Calculated properties

[DFT-LDA] AlGaP2 (11-20) surface (space group P3m1), t_film = 9.6 Å: mean distance to the nearest neighbour = 2.316 Å, distance between the film's outermost nuclei = 8.001 Å, shortest distance between two atoms = 2.273 Å
[PET-MAD-S 1.6 (machine-learned potential)] SnLaCa (space group P6_3/mmc): elastic constant C44 = 35.95 GPa, highest zone-centre vibration of the computed cell = 196.4 cm⁻¹, Poisson's ratio (Hill average) = 0.240, longitudinal speed of sound in a polycrystal = 3.940 km/s, transverse speed of sound in a polycrystal = 2.304 km/s, elastic Debye temperature = 243.0 K
[GGA-PBE] NiCoSi4 (space group P4/mmm): lattice constant a = 3.812 Å, lattice constant c = 5.367 Å, density = 4.896 g/cm³, mean distance to the nearest neighbour = 2.322 Å, shortest distance between two atoms = 2.318 Å
[PET-OMAD-S (machine-learned potential)] VTi2CN2 (space group P-3m1) (remark: without LO-TO splitting): highest zone-center phonon = 684 cm-1
[rev-vdW-DF2] 1T-TaS2 (space group P-3m1), sheet, 1 layer: formation energy = -1.09 eV/atom
[MS2] Zr2SiGe (space group P21/m), Nb substituting for Zr (next to 3 Ge and 4 Si), 25% Nb: density of states within about 0.4 eV of the Fermi level = 0.377 states/eV per atom
[r²SCAN] SeS (space group P4/mmm), (001) surface, 8.2 Å film: work function = 5.30 eV
[PBE+D3(BJ)] CuSc2S3Se (space group P-6m2), Sb_Se, sublattice concentration 1/4: density of states within about 0.4 eV of the Fermi level = 0.403 states/eV per atom, spin polarisation near the Fermi level = -26.63 %, net spin moment of the cell = 2.017 μB, largest spin moment on one atom = 0.203 μB